Computed values

Cs2Ag2PbBr6 (cesium silver lead bromide) (C2/m, No. 12); r2SCAN+rVV10; electron effective mass m_n* (density of states) 0.38 mₑ; conduction-band effective DOS at room temperature 5.9e+18 cm⁻³; gap to the next-higher conduction band 1.22 eV; hole effective mass 1.2 mₑ; hole density-of-states effective mass 1.9 mₑ; effective density of states at the valence band edge at room temperature 6.6e+19 cm⁻³
MnSnSbO6 (C2/c, No. 15); r2SCAN+U; electron effective mass m_n* (density of states) 1.5 mₑ; conduction-band effective DOS at room temperature 4.7e+19 cm⁻³; separation between the lowest conduction band and the next one of the same spin 0.51 eV; absolute energy difference between the majority- and minority-spin conduction band edges 1.97 eV; hole effective mass 2.0 mₑ; hole density-of-states effective mass 1.6 mₑ
Rb2PbCoO4 (rubidium lead cobalt oxide) (I-4, No. 82); r2SCAN+U; electron effective mass m_n* (density of states) 0.22 mₑ; conduction-band effective DOS at room temperature 2.6e+18 cm⁻³; separation between the lowest conduction band and the next one of the same spin 4.54 eV; absolute energy difference between the majority- and minority-spin conduction band edges 0.16 eV; hole effective mass 2.3 mₑ; hole density-of-states effective mass 4.6 mₑ
CsNaAgF6 (C2); DFT-r2SCAN; electron effective mass m_n* (density of states) 16 mₑ; conduction-band effective DOS at room temperature 1.7e+21 cm⁻³; absolute energy difference between the majority- and minority-spin conduction band edges 0.30 eV; hole effective mass 27 mₑ; hole density-of-states effective mass 13 mₑ; effective density of states at the valence band edge at room temperature 1.2e+21 cm⁻³
CaAg6F8 (calcium silver fluoride) (R-3, No. 148); DFT-r2SCAN; electron effective mass m_n* (density of states) 0.54 mₑ; conduction-band effective DOS at room temperature 9.9e+18 cm⁻³; gap to the next-higher conduction band 3.80 eV; hole effective mass 19 mₑ; hole density-of-states effective mass 31 mₑ; effective density of states at the valence band edge at room temperature 4.3e+21 cm⁻³
Na2LiUSe4 (sodium lithium uranium selenide) (Fmmm, No. 69); DFT-r2SCAN; electron effective mass m_n* (density of states) 7.1 mₑ; conduction-band effective DOS at room temperature 4.8e+20 cm⁻³; separation between the lowest conduction band and the next one of the same spin 0.01 eV; hole effective mass 1.7 mₑ; hole density-of-states effective mass 2.3 mₑ; effective density of states at the valence band edge at room temperature 8.9e+19 cm⁻³
Rb2NaTl3Cl6 (rubidium sodium thallium chloride) (C2/m, No. 12); r2SCAN+rVV10; electron effective mass m_n* (density of states) 0.52 mₑ; conduction-band effective DOS at room temperature 9.4e+18 cm⁻³; gap to the next-higher conduction band 0.63 eV; hole effective mass 3.5 mₑ; hole density-of-states effective mass 8.2 mₑ; effective density of states at the valence band edge at room temperature 5.9e+20 cm⁻³
C15H11Br2N3Zn (C2/c); r2SCAN+rVV10; electron effective mass m_n* (density of states) 4.5 mₑ; conduction-band effective DOS at room temperature 2.4e+20 cm⁻³; gap to the next-higher conduction band 0.03 eV; hole effective mass 11 mₑ; hole density-of-states effective mass 11 mₑ; effective density of states at the valence band edge at room temperature 8.6e+20 cm⁻³
yttrium sulfate (R-3c, No. 167); DFT-r2SCAN; electron effective mass m_n* (density of states) 13 mₑ; conduction-band effective DOS at room temperature 1.1e+21 cm⁻³; gap to the next-higher conduction band 0.00 eV; hole effective mass 9.3 mₑ; hole density-of-states effective mass 9.1 mₑ; effective density of states at the valence band edge at room temperature 6.9e+20 cm⁻³
β-lithium phosphate; DFT-r2SCAN; electron effective mass m_n* (density of states) 0.62 mₑ; conduction-band effective DOS at room temperature 1.2e+19 cm⁻³; gap to the next-higher conduction band 2.18 eV; hole effective mass 4.8 mₑ; hole density-of-states effective mass 4.4 mₑ; effective density of states at the valence band edge at room temperature 2.3e+20 cm⁻³
KTi(CO3)(PO4) (P21); DFT-r2SCAN; electron effective mass m_n* (density of states) 20 mₑ; conduction-band effective DOS at room temperature 2.3e+21 cm⁻³; gap to the next-higher conduction band 0.00 eV; hole density-of-states effective mass 33 mₑ; effective density of states at the valence band edge at room temperature 4.8e+21 cm⁻³; energy separation between the two highest valence bands 0.00 eV
Na6Po2O (P-3m1); DFT-r2SCAN; electron effective mass m_n* (density of states) 0.17 mₑ; conduction-band effective DOS at room temperature 1.7e+18 cm⁻³; gap to the next-higher conduction band 1.92 eV; hole effective mass 1.2 mₑ; hole density-of-states effective mass 1.7 mₑ; effective density of states at the valence band edge at room temperature 5.5e+19 cm⁻³